DFT results

Within transition-state theory on r²SCAN+rVV10, the reaction O-H* + MoF6 → O-MoF5* + HF at a full inhibitor layer of trimethoxy(propyl)silane (bound by Si(nPr)(OMe)3 + H* → SiC5H13O2* + CH4O; 2.8 per nm²), less one molecule per cell, on amorphous SiO2 surface with an OH density of 4.1 nm⁻² (1.45 nm² surface unit cell, gas-phase pressure of 10 Pa) (remark: not checked against measurements; one patch of a glass that a learned potential made; the slab has a lower form; with estimated vibrations) is found to have a log10 of the site-normalized net reaction rate in s⁻¹ at 250 °C, with competing channels neglected of -3.9, a log10 of the site-normalized net reaction rate in s⁻¹ at 400 °C, with competing channels neglected of -3.1 and a log10 of the site-normalized net reaction rate in s⁻¹ at 550 °C, with competing channels neglected of -2.6.